Simulation summary

- Y4SnPTe2 (space group P2/m): r2SCAN+rVV10 volume 27.8 Å³/atom